First-principles data

With r2SCAN meta-GGA, we obtain for Rb2NiH4 (space group I4/mmm) a m$_e$* of 0.68 m_0.

Calculations on TiSrF$_6$ (space group R$\bar{3}$m) with r2SCAN meta-GGA yield a m$_e$* of 5.05 m_0.